BeCuBr3 (space group No. 21) was studied in r2SCAN+rVV10, where its density equals 4.48 g/cm³, its energy above competing phases equals 29 meV/atom and its cohesive energy equals 3.29 eV/atom.
Thallium replacing lead (Tl(Pb)) in lead titanium oxide (space group No. 160) was studied in r2SCAN, against HSE06's band edges, where its defect's acceptor level, above the valence-band top equals 0.85 eV and its defect's deepest level, from the nearer band edge equals 0.85 eV.
Cu2ZrAs2 (space group No. 63) was studied in r²SCAN, where its magnetic moment equals 0.0 μB per atom.
PbAs2O6 (space group No. 162) was studied in HSE06+D3, where its calculated band gap equals 4.0 eV.